Rb4PtPdF12 (R-3m), biaxially strained by -2.4% in the (0001) plane
functional: SCAN
computed energy gap: 2.05 eV